Simulation summary

## Se1 Ta2 (space group P4/nmm), substitutional Y on the Ta site (YTa) (14-fold site), 1 out of 16
r²SCAN+D3(BJ) results
near-Fermi-level density of states (DOS, window half-width ≈ 0.4 eV): 0.505 states/eV per atom

## Nb1 O1 (space group Pm-3m), substitutional Cu on the Nb site (CuNb), 1 out of 12
N12 results
near-Fermi-level density of states (DOS, window half-width ≈ 0.4 eV): 0.422 states/eV per atom

## V (space group Im-3m), Ti substituting for V, 1 in 32
DFT-r2SCAN results
near-Fermi-level density of states (DOS, window half-width ≈ 0.4 eV): 1.595 states/eV per atom

## Cd1 Sn2 Te3 (space group Fmmm)
DFT (LDA) results
near-Fermi-level density of states (DOS, window half-width ≈ 0.4 eV): 0.225 states/eV per atom

## infinite-layer SrCuO2, substitutional N on the O site (NO), 1 out of 16
AM05 results
near-Fermi-level density of states (DOS, window half-width ≈ 0.4 eV): 0.370 states/eV per atom

## HfVS2Se2, neutral S vacancy (next to 1 Hf and 2 V) in a sheet, 36-atom cell
DFT-r2SCAN results
near-Fermi-level density of states (DOS, window half-width ≈ 0.4 eV): 0.271 states/eV per atom
spin polarization near the Fermi level: 88.18 %
net magnetic moment of the simulation cell (spin only): 8 Bohr magnetons
maximum atom-resolved spin moment: 1.544 Bohr magnetons

## B2 Ca1 La1 Ni6 Pt2 (space group P6/mmm), neutral La-on-Pt antisite (LaPt), 36-atom host supercell
DFT-HSE06 results
near-Fermi-level density of states (DOS, window half-width ≈ 0.4 eV): 0.292 states/eV per atom

## Ba2CuSn3 (space group Fmmm), neutral Ba vacancy (next to 4 Cu and 8 Sn), 24-atom cell
optB88-vdW results
near-Fermi-level density of states (DOS, window half-width ≈ 0.4 eV): 0.453 states/eV per atom

## Ir3Ge (space group I4/mcm), neutral Ir vacancy (13-fold site), 32-atom cell
DFT-r2SCAN results
near-Fermi-level density of states (DOS, window half-width ≈ 0.4 eV): 0.652 states/eV per atom

## TiRh4Zn2Ge (space group P4/mmm), Al substituting for Ge, 1 in 4
r²SCAN+SOC results
near-Fermi-level density of states (DOS, window half-width ≈ 0.4 eV): 0.262 states/eV per atom

## Al5 Ru1 Sc1 (space group P4/mmm)
DFT-r2SCAN results
near-Fermi-level density of states (DOS, window half-width ≈ 0.4 eV): 0.354 states/eV per atom

## Al4 Ba7 Ge9 (space group Fmm2)
HISS results
near-Fermi-level density of states (DOS, window half-width ≈ 0.4 eV): 0.260 states/eV per atom

## linzhiite (FeSi2), substitutional Li on the Fe site (LiFe), 1 out of 8
DFT-HSE06 results
near-Fermi-level density of states (DOS, window half-width ≈ 0.4 eV): 0.138 states/eV per atom

## Nb5 Te4 (space group I4/m), substitutional B on the Te site (BTe), 1 out of 12
OFR2 results
near-Fermi-level density of states (DOS, window half-width ≈ 0.4 eV): 0.581 states/eV per atom

## Ca2 Rh1 Zn3 (space group R-3m), neutral missing Zn atom (VZn), 24-atom host supercell
DFT (LDA) results
near-Fermi-level density of states (DOS, window half-width ≈ 0.4 eV): 0.581 states/eV per atom

## Au2 Ba3 In7 (space group R-3m)
rVV10 results
near-Fermi-level density of states (DOS, window half-width ≈ 0.4 eV): 0.515 states/eV per atom

## C6 Ta3 Ti1 V2 (space group P3m1), neutral Ti-on-Ta antisite (Ti(Ta)) (site 1 of 3), 48-atom host supercell
DFT-PBEsol results
near-Fermi-level density of states (DOS, window half-width ≈ 0.4 eV): 0.402 states/eV per atom

## C5 Nb2 Ta2 Ti1 (space group R3m)
SG4 results
near-Fermi-level density of states (DOS, window half-width ≈ 0.4 eV): 0.330 states/eV per atom

## Fe1 Sb3 Se2 Te2 Y8 (space group C2/m)
DFT-r2SCAN results
near-Fermi-level density of states (DOS, window half-width ≈ 0.4 eV): 0.499 states/eV per atom
E_mix (ref. Y8FeSb3Te4 and Y8FeSb3Se4, both R-3m): -9.739 meV per atom

## Al1 Hf3 N1 (space group Cmcm), substitutional B on the N site (BN), 1 out of 6
GAM results
near-Fermi-level density of states (DOS, window half-width ≈ 0.4 eV): 0.495 states/eV per atom

## Al1 Ga1 Mn2 Rh2 Ti2 (space group P-4m2), neutral Rh-on-Ti antisite (RhTi) (site 2 of 2), 32-atom host supercell
DFT-PBEsol results
near-Fermi-level density of states (DOS, window half-width ≈ 0.4 eV): 0.846 states/eV per atom
spin polarization near the Fermi level: -49.75 %
net magnetic moment of the simulation cell (spin only): 6.462 Bohr magnetons
maximum atom-resolved spin moment: 1.629 Bohr magnetons

## Pd2InGa (space group P4/mmm), Cd substituting for In, 1 in 8
DFT-PBEsol results
near-Fermi-level density of states (DOS, window half-width ≈ 0.4 eV): 0.349 states/eV per atom

## Bi1 In9 Sn2 (space group P4/mmm)
DFT (LDA) results
near-Fermi-level density of states (DOS, window half-width ≈ 0.4 eV): 0.498 states/eV per atom

## Al6 Cu1 Ni4 Pt1 (space group P4mm)
vdW-DF2 results
near-Fermi-level density of states (DOS, window half-width ≈ 0.4 eV): 0.338 states/eV per atom

## Al3B4N6As (space group R3m), Ge substituting for B (site 1 of 4), 25% Ge
SOGGA11 results
near-Fermi-level density of states (DOS, window half-width ≈ 0.4 eV): 0.168 states/eV per atom

## GaAl2N2P (space group P3m1), neutral P interstitial, 24-atom cell
r²SCAN-L results
near-Fermi-level density of states (DOS, window half-width ≈ 0.4 eV): 0.075 states/eV per atom

## Hf1 N3 Ti2 (space group P4/nmm)
DFT-PBEsol results
near-Fermi-level density of states (DOS, window half-width ≈ 0.4 eV): 0.386 states/eV per atom

## ScFe4Al8 (space group I4/mmm), neutral Al vacancy (14-fold site), 26-atom cell
DFT-r2SCAN results
near-Fermi-level density of states (DOS, window half-width ≈ 0.4 eV): 0.513 states/eV per atom
spin polarization near the Fermi level: -37.51 %
net magnetic moment of the simulation cell (spin only): 14 Bohr magnetons
maximum atom-resolved spin moment: 2.105 Bohr magnetons

## La2Ru2GeSi (space group P4mm), neutral Ge-on-Si antisite, 24-atom cell
optB88-vdW results
near-Fermi-level density of states (DOS, window half-width ≈ 0.4 eV): 0.688 states/eV per atom

## Al2 Hf3 (space group P4_2/mnm)
DFT-HSE06 results
near-Fermi-level density of states (DOS, window half-width ≈ 0.4 eV): 0.667 states/eV per atom

## In4 Ni2 Sc3 (space group P-6), neutral missing Ni atom (VNi) (9-fold site), 27-atom host supercell
DFT-HSE06 results
near-Fermi-level density of states (DOS, window half-width ≈ 0.4 eV): 0.302 states/eV per atom

## 1T-TiTe2 (space group P-3m1)
LDA (VWN) results
near-Fermi-level density of states (DOS, window half-width ≈ 0.4 eV): 0.566 states/eV per atom